We ran DFT-PBE on In2CdMnCl6 (space group R3) (remark: doubtful: it includes the strain energy of another functional's geometry) and found that its formation energy is -0.99 eV per atom.
When RhCo2CuAl2 (space group P-4m2) is calculated with DFT-PBE (remark: doubtful: it includes the strain energy of another functional's geometry), the formation energy is 0.09 eV per atom.
We ran PET-OMat-S (machine-learned potential) on ZnGeN2 (space group P-6m2) (remark: doubtful: it includes the strain energy of another functional's geometry) and found that its formation energy is 0.68 eV per atom.
We ran WC on Sr2Au3Sb3O8 (space group R32) (remark: doubtful: it includes the strain energy of another functional's geometry) and found that its formation energy is -1.12 eV per atom.
When SrSnSe2 (space group Imma) is calculated with PET-MAD-S 1.6 (machine-learned potential), the formation energy is -1.38 eV per atom.
When CoFePtNi (space group Pmmm) is calculated with DFT-PBE, the formation energy is -0.15 eV per atom.
We ran DFT-PBEsol on SnAl2HfO6 (space group R3) and found that its formation energy is -2.74 eV per atom.
When SiZr2GeO8 (space group P-4m2) is calculated with DFT-PBE (remark: doubtful: it includes the strain energy of another functional's geometry), the formation energy is -2.35 eV per atom.
When HfGeSi2O8 (space group P1) is calculated with DFT-PBEsol, the formation energy is -2.70 eV per atom.
When HfSi2CGe2 (space group Imm2) is calculated with PET-OMat-S (machine-learned potential), the formation energy is 0.13 eV per atom.
When Zr2CN (space group Fmmm) is calculated with DFT (LDA), the formation energy is -1.75 eV per atom.
When FePdB2 (space group Amm2) is calculated with PET-OMat-S (machine-learned potential), the formation energy is -0.08 eV per atom.
When BSnN2Cl (space group I-4m2) is calculated with DFT-r2SCAN, the formation energy is -0.33 eV per atom.
We ran MS2 on CdZn4S5 (space group P3m1) (remark: doubtful: it includes the strain energy of another functional's geometry) and found that its formation energy is -0.73 eV per atom.
When IrRu3Si4 (space group Pm) is calculated with DFT-r2SCAN (remark: doubtful: it includes the strain energy of another functional's geometry), the formation energy is -0.62 eV per atom.
When HgCd3S2Se2 (space group Pmm2) is calculated with PBEsol+D3(BJ), the formation energy is -0.49 eV per atom.
When Sr3NbRu2O9 (space group Cmmm) is calculated with DFT (LDA) (remark: doubtful: it includes the strain energy of another functional's geometry), the formation energy is -2.56 eV per atom.
When Al2AsSb (space group P3m1) is calculated with SCAN, the formation energy is -0.37 eV per atom.
When TaNb2N3 (space group Amm2) is calculated with DFT-PBE, the formation energy is -1.12 eV per atom.
We ran PET-OMAD-S (machine-learned potential) on Sc2Te3 (space group R-3m) (remark: doubtful: it includes the strain energy of another functional's geometry) and found that its formation energy is -1.20 eV per atom.
We ran MACE-MPA-0 (machine-learned potential) on SnTiO4 (space group F-43m) and found that its formation energy is -2.31 eV per atom.
When IrCo2 (space group I4/mcm) is calculated with DFT-PBEsol, the formation energy is 0.45 eV per atom.
We ran optB88-vdW on Hf2Nb2N3 (space group R3m) (remark: doubtful: it includes the strain energy of another functional's geometry) and found that its formation energy is -1.24 eV per atom.
We ran DFT-PBE on Si2GeO6 (space group C2) and found that its formation energy is -2.35 eV per atom.